DFT results

crystal, symmetry, method, result
orthorhombic AgBaGa₂Sn, #44, r2SCAN meta-GGA, unscreened free-carrier plasma energy ħω_p 4.60 eV; smallest principal value of unscreened ħω_p 3.57 eV; energy of the lowest plasmon mode 11.36 eV; −ε1/ε2 at 633 nm 0.11; solar-weighted absorptance of an optically thick sample 39 %; daylight transmission at 10 nm thickness 27 %
C17H14ClNO2, P-1, r2SCAN+rVV10, mean atoms-in-molecules (AIM) basin volume for C 10.1 Å³; mean atoms-in-molecules (AIM) basin volume for H 6.3 Å³; mean atoms-in-molecules (AIM) basin volume for O 13.6 Å³; mean atoms-in-molecules (AIM) basin volume for N 14.6 Å³; mean atoms-in-molecules (AIM) basin volume for Cl 31.5 Å³